[PBEsol] GaAl2Sb2As (Cm): electron effective mass = 0.06 electron masses